optB88-vdW//rev-vdW-DF2 predicts that SiF₂CH₃* dissociation to SiFCH₃* + F* on the Ti₅Si₃(0001) surface exposing both Si and Ti (remark: not checked against measurements; the program warned about an electronic state) has a reaction energy (each species adsorbed separately) of -0.76 eV.

optB88-vdW//rev-vdW-DF2 gives cyclo[C(O)CCHCHCHCH](ads) + O(ads) → cyclo[C(O)CCCHCHCH](ads) + OH(ads) on Ir(100) (remark: not checked against measurements) a reaction energy (each species adsorbed separately) of -0.14 eV.

optB88-vdW//rev-vdW-DF2 gives the reaction Hf(MeCp)N* → Hf(MeCp)* + N* on Hf/N-terminated HfN(100) (remark: this method puts whole depositions too far uphill) a reaction energy (each species adsorbed separately) of 2.45 eV.

optB88-vdW//rev-vdW-DF2 predicts that Cl loss from SiH₂Cl₂* to give SiH₂Cl* and Cl* on the Si-terminated (112) facet of tetragonal-phase WSi₂ already carrying 6.4 Br adatoms per nm² (1.24 nm² of surface per periodic cell) (remark: not checked against measurements; the surface itself rearranges; an adsorbed state may be short-lived; the layer rearranges into a higher form than its reference, and a lower one may exist; the layer has a lower arrangement that the search missed) has a reaction energy (each species adsorbed separately) of -0.02 eV.

RPBE//r²SCAN+rVV10 gives the etch step (*N)2(*NH)SiF + HF(g) + H2O(g) → (*N)2SiF2···*NH2 + H2O(g) (HF adding across the Si-N back bond (to *NH), with H2O as the proton's relay; biaxially strained by -2%) on β-Si₃N₄(0001) surface with 6.0 NH₂ groups and 6.0 NH groups per nm² (computational cell spanning 1.44 nm² in the surface plane) (remark: not checked against measurements; other bonds change too) a reaction energy (from the separated reactants to the separated products) of 0.78 eV, a reaction energy (from the separated reactants to the adsorbed products, before desorption) of 0.69 eV and a desorption energy of the gaseous product of 0.10 eV.

r²SCAN+rVV10//rev-vdW-DF2 predicts that the step in which adsorbed CHCHCHC and adsorbed O react to give adsorbed CCHCHC and adsorbed OH on Pt(111) (remark: not checked against measurements) has a reaction energy (each species adsorbed separately) of -0.24 eV.

HSE06-D3(BJ)//r²SCAN+rVV10 predicts that the reaction SiH4(g) → SiH3* + H* (dissociative adsorption) at two atoms of one trimer (bare As and bare As) on clean InAs(111)B-2×2 (1.92 nm² cell) (remark: not checked against measurements; other bonds change too) has a reaction energy (from the separated reactants to the product) of 0.87 eV.

r²SCAN+rVV10//rev-vdW-DF2 predicts that the reaction AlCl* → Al* + Cl* on Al/Cu-terminated η2-CuAl(001) (axes b < c < a) (remark: this method puts whole depositions too far uphill) has a reaction energy (each species adsorbed separately) of -0.07 eV.

r²SCAN+rVV10 predicts that the etch step (*Ge)(*GeH)2GeH + F(g) → (*Ge)(*GeH)2Ge• + HF(g) (F• taking H) on Ge(110) whose top-layer Ge atoms each carry one H (simulation cell with a 1.36 nm² cross-section parallel to the surface) (remark: not checked against measurements) has a reaction energy (from the separated reactants to the separated products) of -2.84 eV, a reaction energy (from the separated reactants to the adsorbed products, before desorption) of -3.05 eV and a desorption energy of the gaseous product of 0.21 eV.

RPBE//rev-vdW-DF2 predicts that the AlBr₂* → AlBr* + Br* step on Al-terminated D0₂₃-ZrAl₃(110) (remark: this method puts whole depositions too far uphill) has a reaction energy (each species adsorbed separately) of -0.01 eV.

HSE06-D3(BJ)//r²SCAN+rVV10 predicts that the etch step (*Si)2SiCl2 + Cl(g) → (*Si)SiCl3 + *Si• (Cl• breaking the Si-Si back bond; once the site has reacted with 1 Cl2) on Si₀.₅Ge₀.₅(100) 2×1 with a single Cl bonded to each dimer atom (site Si initially bonded to Cl (2.04 Å), Cl (2.06 Å), Si (2.33 Å) and Si (2.34 Å), 1.22 nm² cell) (remark: not checked against measurements; includes the strain of a crowded layer; its electronic state is in doubt; one random arrangement of the alloy; without the halogen atom's spin-orbit coupling) has a reaction energy (from the separated reactants to the product, at the best site found) of -2.45 eV.

r²SCAN+rVV10//rev-vdW-DF2 predicts that the fragmentation of adsorbed CH₂OH into CH₂ and OH adspecies on Al-terminated NiAl(100) (remark: not checked against measurements) has a reaction energy (each species adsorbed separately) of -1.89 eV.

HSE06-D3(BJ)//r²SCAN+rVV10 gives the reaction O-H* + O-SnI3* → (O)2SnI2* + HI (later ligand exchange; following O-H* + SnI4 → O-SnI3* + HI; the grafted Sn is bonded to one O of the surface) on amorphous SiO₂ with 4.1 × 10¹⁴ OH groups/cm² (calculated in a cell of 1.45 square nanometers) (remark: not checked against measurements; one patch of a glass that a learned potential made) a reaction energy (to the separated products) of 1.65 eV, a reaction energy (to the adsorbed products, before desorption) of 1.17 eV and a desorption energy of the gaseous product of 0.47 eV.

RPBE//rev-vdW-DF2 predicts that the reaction Al(EtCp)(CH3)* → Al(CH3)* + (EtCp)* on Al/Ru-terminated RuAl(110) (remark: this method puts whole depositions too far uphill; an adsorbate's ring lies on the surface, and has nearly left its metal) has a reaction energy (each species adsorbed separately) of -0.59 eV.

rev-vdW-DF2 predicts that the reaction Ta(NH3)Cp2* → Ta(NH2)Cp2* + H* on N-terminated ε-TaN(10-11) (remark: this method puts whole depositions too far uphill) has a reaction energy (each species adsorbed separately) of -1.17 eV.

optB88-vdW//rev-vdW-DF2 gives the dissociation of adsorbed CH₃OH to adsorbed CH₃ and OH on the Rh(111) surface with CH₂CHCH₂ preadsorbed at a coverage of 3.0 nm⁻² (1.01 nm² of surface per periodic cell) (remark: not checked against measurements) a reaction energy (each species adsorbed separately) of -0.13 eV.

rev-vdW-DF2 predicts that the HfSi(210) surface reaction SiI₃N(CH₃)₂* → SiI₂N(CH₃)₂* + I* (Si-terminated slab, cell edges b < c < a) (remark: not checked against measurements; an adsorbate has partly split) has a reaction energy (each species adsorbed separately) of -1.11 eV.

RPBE//r²SCAN+rVV10 predicts that the ligand transfer F* + SiCl2(CH3)2 → Cl* + SiFCl(CH3)2, which hands Cl to a top Ga atom (originally bonded to 5 F) on GaF₃(01-12) (5-fold-coordinated site) (simulation cell with a 2.01 nm² cross-section parallel to the surface) (remark: not checked against measurements; the ligand ends on another atom) has a reaction energy (from the most strongly bound state found to the separated products) of 0.21 eV.

RPBE//rev-vdW-DF2 gives on-surface decomposition Co(CH₃CH(CH₃)NCHCNCH(CH₃)CH₃)* → Co* + CH₃CH(CH₃)NCHCNCH(CH₃)CH₃* over Co/Si-terminated CoSi₂(110) (remark: this method puts whole depositions too far uphill) a reaction energy (each species adsorbed separately) of -0.58 eV.

RPBE//r²SCAN+rVV10 predicts that the etch step (*Si)2(*SiH)SiH + H2O2(g) → (*Si)(*SiH)SiH(OH) + *Si(OH) (H2O2 breaking the Si-Si back bond; biaxially strained by +2%) on Si(100)-(2×1), with one H on each dimer atom (1.23 nm² cell) (remark: not checked against measurements) has a reaction energy (from the separated reactants to the product) of -3.35 eV.

rev-vdW-DF2 predicts that the fragmentation of adsorbed CH₃NH into CH₃ and NH adspecies on Al-terminated Ni₂Al₃(10-11) (remark: not checked against measurements) has a reaction energy (each species adsorbed separately) of -0.73 eV.

rev-vdW-DF2 predicts that the reaction Al(N(CH3)2)(iPr-amd)* → Al(N(CH3)2)* + iPr-amd* on Al/Cu-terminated θ-CuAl2(101) (iPr-amd: N,N'-diisopropylacetamidinate) (remark: this method puts whole depositions too far uphill) has a reaction energy (each species adsorbed separately) of 0.58 eV.

optB88-vdW//rev-vdW-DF2 gives the SiH₃CH₃* → SiH₂CH₃* + H* step on Si-terminated t-MoSi₂(112) at a C₆H₆ precoverage of 1.8 nm⁻² (1.65 nm² of surface per periodic cell) (remark: not checked against measurements; an adsorbed state may be short-lived) a reaction energy (each species adsorbed separately) of -0.63 eV.

rev-vdW-DF2//r²SCAN+rVV10 predicts that the reaction O-H* + O-InMe2* → (O)2InMe* + CH4 (later ligand exchange; following O-H* + InMe3 → O-InMe2* + CH4; the grafted In is bonded to two O of the surface) on hydroxylated monoclinic HfO₂(001) surface bearing 7.6 bridging OH per nm² (calculated in a cell of 1.06 square nanometers) (remark: not checked against measurements) has a reaction energy (to the separated products) of -0.13 eV, a reaction energy (to the adsorbed products, before desorption) of -0.32 eV and a desorption energy of the gaseous product of 0.20 eV.